C$_{2}$InNb$_{4}$P [P$\bar{6}$m2, No. 187], point defect Cl$_{P}$, on 1 of 4 sublattice sites
functional: PBEsol
substitution energy E$_{sub}$: 1.4 eV

barium indium antimonide BaInSb [Pnma, No. 62], point defect Ge$_{Sb}$, on 1 of 8 sublattice sites
functional: AM05
remark: doubtful: it includes the strain energy of another functional's geometry
substitution energy E$_{sub}$: 0.8 eV

InAlAs2 [P3m1], Mg substituting for Al, 1 in 9
functional: PBEsol
substitution energy E$_{sub}$: 0.3 eV

LaN$_{2}$OTa [Pmc2$_{1}$, No. 26], point defect Ca$_{La}$ (8-fold site), on 1 of 8 sublattice sites
functional: HSE06
remark: doubtful: it includes the strain energy of another functional's geometry
substitution energy E$_{sub}$: 3.1 eV

ScZr2PdCu2Al3 [Amm2], Au substituting for Pd, 1 in 4
functional: SevenNet-l3i5 (machine-learned potential)
substitution energy E$_{sub}$: 0.7 eV

AsCu$_{2}$S$_{4}$Zn [I$\bar{4}$2m, No. 121], point defect Cl$_{S}$, on 1 of 16 sublattice sites
functional: LDA
remark: doubtful: it includes the strain energy of another functional's geometry
substitution energy E$_{sub}$: -0.8 eV

Cr3Ir [Pm-3n], W substituting for Ir, 1 in 8
functional: r2SCAN-L
substitution energy E$_{sub}$: 0.7 eV

RuO2 [P42/mnm], Si substituting for O, 1 in 16
functional: r2SCAN
substitution energy E$_{sub}$: 5.2 eV

Sc2Cu2Zn3 [C2/m], Al substituting for Zn (12-fold site), 1 in 12
functional: PET-OMat-S (machine-learned potential)
substitution energy E$_{sub}$: -0.2 eV

intermetallic MgPd$_{2}$Ag [P4/mmm, No. 123], point defect Au$_{Pd}$, on 1 of 16 sublattice sites
functional: r2SCAN+rVV10
remark: doubtful: it includes the strain energy of another functional's geometry
substitution energy E$_{sub}$: -0.1 eV

intermetallic W$_{4}$Ag [I4/m, No. 87], point defect Cu$_{Ag}$, on 1 of 5 sublattice sites
functional: BEEF-vdW
substitution energy E$_{sub}$: -0.8 eV

gamma-MoC [P-6m2], Sn substituting for Mo, 1 in 18
functional: HSE06
substitution energy E$_{sub}$: 5.7 eV

GeSiC [I-4m2], As substituting for Si, 1 in 10
functional: HSE06
substitution energy E$_{sub}$: 1.6 eV

CsCl-type iron monosilicide, point defect Mn$_{Fe}$, on 1 of 16 sublattice sites
functional: PBEsol
substitution energy E$_{sub}$: 0.0 eV

niobium nickel antimonide Nb$_{3}$Ni$_{5}$Sb$_{5}$ [C2, No. 5], point defect Mn$_{Nb}$ (site 1 of 2), on 1 of 6 sublattice sites
functional: BLYP
remark: doubtful: it includes the strain energy of another functional's geometry
substitution energy E$_{sub}$: 1.4 eV

cadmium mercury zinc sulfide Cd$_{3}$Hg$_{2}$Zn$_{2}$S$_{7}$ [Cm, No. 8], point defect Al$_{Hg}$ (site 1 of 2), on 1 of 6 sublattice sites
functional: r2SCAN
substitution energy E$_{sub}$: -1.9 eV

In3Ga5Se4S4 [P3m1], I substituting for Se (site 4 of 4), 1 in 12
functional: LDA
remark: doubtful: it includes the strain energy of another functional's geometry
substitution energy E$_{sub}$: 1.1 eV

Sr7In3O2 [P2/m], Ge substituting for In (next to 2 In and 10 Sr), 1 in 6
functional: PBEsol
substitution energy E$_{sub}$: 0.0 eV

Cu2Sb-type manganese aluminum germanide [P4/nmm, No. 129], point defect Hg$_{Al}$, on 1 of 8 sublattice sites
functional: HSE06
remark: doubtful
substitution energy E$_{sub}$: 0.6 eV

cubic K2HfTaO6 [Fm-3m], K-site Rb, on 1 of 8 sublattice sites
functional: HSE06
substitution energy E$_{sub}$: 0.4 eV

Ruddlesden–Popper Ba$_{3}$O$_{7}$Sn$_{2}$, substitutional vanadium on the Sn site, on 1 of 4 sublattice sites
functional: HSE06
remark: doubtful: it includes the strain energy of another functional's geometry
substitution energy E$_{sub}$: -2.8 eV

Sc3NiZn2 [C2/m], Pt substituting for Ni, 1 in 4
functional: optB88-vdW
remark: doubtful: it includes the strain energy of another functional's geometry
substitution energy E$_{sub}$: -1.7 eV

GeInN$_{2}$Ti$_{4}$ [P$\bar{6}$m2, No. 187], point defect C$_{N}$, on 1 of 8 sublattice sites
functional: HSE06
remark: doubtful: it includes the strain energy of another functional's geometry
substitution energy E$_{sub}$: 1.1 eV

lutetium iridium boride LuIr$_{3}$B$_{2}$ [P6/mmm, No. 191], point defect Sr$_{Lu}$, on 1 of 6 sublattice sites
functional: PET-OMAD-S (machine-learned potential)
substitution energy E$_{sub}$: 1.0 eV